When Ba2IrPdIn4 (Amm2) is calculated with DFT-r2SCAN, the width of the hyperbolic frequency range is 0.00 eV and the average interband contribution to Im(ε) in the 800–2500 nm range is 34.
We ran DFT-r2SCAN on La3Cu3Zn (Cmcm) and found that its width of the hyperbolic frequency range is 0.00 eV and its average interband contribution to Im(ε) in the 800–2500 nm range is 60.
We ran DFT-r2SCAN on strontium platinum gold germanide (Sr<sub>2</sub>Pt<sub>3</sub>AuGe<sub>4</sub>) (#115) and found that its width of the hyperbolic frequency range is 0.00 eV and its average interband contribution to Im(ε) in the 800–2500 nm range is 35.
We ran DFT-r2SCAN on the Ba-Pt-In-Sn compound BaPt<sub>2</sub>InSn (#11) and found that its width of the hyperbolic frequency range is 0.00 eV and its average interband contribution to Im(ε) in the 800–2500 nm range is 37.
We ran DFT-r2SCAN on the Hf-Ta-Co compound HfTaCo (#69) and found that its width of the hyperbolic frequency range is 0.00 eV and its average interband contribution to Im(ε) in the 800–2500 nm range is 56.
When the Sr-Zn-Sn compound Sr<sub>2</sub>Zn<sub>3</sub>Sn (#69) is calculated with DFT-r2SCAN, the width of the hyperbolic frequency range is 0.00 eV and the average interband contribution to Im(ε) in the 800–2500 nm range is 37.
When the Sr-Rh-Au-In compound Sr<sub>2</sub>RhAu<sub>3</sub>In<sub>4</sub> (#115) is calculated with DFT-r2SCAN, the width of the hyperbolic frequency range is 0.00 eV and the average interband contribution to Im(ε) in the 800–2500 nm range is 39.
When the Mg-Pd-Sn compound MgPd<sub>2</sub>Sn<sub>2</sub> (#59) is calculated with DFT-r2SCAN, the width of the hyperbolic frequency range is 0.00 eV and the average interband contribution to Im(ε) in the 800–2500 nm range is 30.
When the Zn-Ga-Al compound ZnGaAl (#107) is calculated with DFT-r2SCAN, the width of the hyperbolic frequency range is 0.00 eV and the average interband contribution to Im(ε) in the 800–2500 nm range is 52.
We ran DFT-r2SCAN on the Ba-Ni compound BaNi<sub>3</sub> (#194) and found that its width of the hyperbolic frequency range is 0.51 eV and its average interband contribution to Im(ε) in the 800–2500 nm range is 17.
When the Ca-Mg-Zn compound Ca<sub>6</sub>MgZn<sub>5</sub> (#65) is calculated with DFT-r2SCAN, the width of the hyperbolic frequency range is 0.00 eV and the average interband contribution to Im(ε) in the 800–2500 nm range is 12.
When Sr2Ni2In (Immm) is calculated with DFT-r2SCAN, the width of the hyperbolic frequency range is 0.00 eV and the average interband contribution to Im(ε) in the 800–2500 nm range is 28.